Task: estimate the r²SCAN+rVV10 result for a substrate-free ZrO2 film 5 cation layers thick, cut parallel to the (010) plane of the non-polar Pbcn crystal (indexed on a 5.0 × 5.6 × 5.2 Å cell, bare) (remark: not checked against measurements; the Pbcn crystal isn't quite a minimum; it may have no barrier to the lower form; only metastable; the k-mesh can miss a band edge).
Answer: depth of the valence band maximum below the higher of the two surface vacuum levels 4.55 eV, IP (surface with the lower vacuum level) 4.51 eV, electron affinity (E_vac − EC), higher-E_vac face 1.34 eV, electron affinity (E_vac − EC), lower-E_vac surface 1.31 eV and calculated band gap Eg (counting any surface states) 3.2 eV

Task: estimate the HSE06 on r²SCAN+rVV10 geometries result for an antipolar o-Hf0.5Zr0.5O2 (100) film (Pbca, freestanding, 6 cation layers thick) (indexed on a 10.0 × 5.2 × 5.1 Å cell, Hf and Zr in alternate planes, 2×1 cell, bare) (remark: this method missed its lab check; the k-mesh can miss a band edge).
Answer: E_vac − E_VBM(bulk) averaged over both surfaces 9.31 eV

Task: estimate the r²SCAN+rVV10 result for an isolated slab with 5 metal-atom layers built from bulk P21/c HfO2 in the (-111) orientation (at -1.5% biaxial strain, bare) (remark: not checked against measurements; the k-mesh can miss a band edge).
Answer: ionisation energy (mean of both faces) 6.93 eV, average electron affinity (EA) of the top and bottom surfaces 2.73 eV and calculated band gap Eg (counting any surface states) 4.2 eV